Crystal & Symmetry & Case & Method & Remark & E$_b$(solute–vacancy), with E$_b$ > 0 for attraction [eV] \\
\hline
HfC & Fm$\bar{3}$m & Zr diffusing by the vacancy mechanism, on Hf's site, paired with a vacancy of Hf & r2SCAN & not checked against measurements & 0.07 \\
TiC & Fm-3m & Li migration by the vacancy mechanism, on Ti's site, paired with a vacancy of Ti & PBEsol on r2SCAN geometries & not checked against measurements & 1.67 \\
TaN & P$\bar{6}$2m & Rh diffusing by the vacancy mechanism, on Ta's site, paired with a vacancy of Ta & PBEsol on r2SCAN geometries & not checked against measurements; may not be converged with the cell's size & -0.06 \\
Ta$_2$N & P$\bar{3}$1m & Bi diffusing by the vacancy mechanism, on Ta's site, paired with a vacancy of Ta & RPBE on r2SCAN geometries & not checked against measurements; the host rearranges differently round the pair and the lone vacancy & 1.55 \\
MoC & P$\bar{6}$m2 & Hf diffusing by the vacancy mechanism, on Mo's site, paired with a vacancy of Mo & PBEsol on r2SCAN geometries & not checked against measurements & 0.43 \\
AlIr & Pm$\bar{3}$m & Ge diffusing by the vacancy mechanism, on Ir's site, paired with a vacancy of Ir & optB86b-vdW on r2SCAN geometries & not checked against measurements & 0.03 \\
AlRh & Pm$\bar{3}$m & Mo diffusing by the vacancy mechanism, on Rh's site, paired with a vacancy of Rh & RPBE on r2SCAN geometries & not checked against measurements & -0.06 \\
Mo$_3$Si & Pm$\bar{3}$n & Ga diffusing by the vacancy mechanism, on Mo's site, paired with a vacancy of Mo & r2SCAN & not checked against measurements & 0.61 \\
NbN & P$\bar{6}$m2 & Ge diffusing by the vacancy mechanism, on Nb's site, paired with a vacancy of Nb & r2SCAN & not checked against measurements & 0.35 \\
RhSi & Pnma & Ni migration by the vacancy mechanism, on Si's site, paired with a vacancy of Si, axes b < a < c & r2SCAN & not checked against measurements & 0.20 \\
V2N & P-31m & Pt migration by the vacancy mechanism, on V's site, paired with a vacancy of V & RPBE on r2SCAN geometries & not checked against measurements & 0.48 \\
Ti$_5$Si$_3$ & P6$_3$/mcm & vanadium diffusing by the vacancy mechanism, on Ti's site, paired with a vacancy of Ti & PBEsol on r2SCAN geometries & not checked against measurements & 0.02 \\
AlRu & Pm$\bar{3}$m & Y diffusing by the vacancy mechanism, on Al's site, paired with a vacancy of Al & PBEsol on r2SCAN geometries & not checked against measurements; a structure wasn't relaxed in its final electronic state; the vacancy wasn't relaxed in its final electronic state; in the lowest pair an atom of Ru has filled the Al vacancy and left its own site empty & 0.57 \\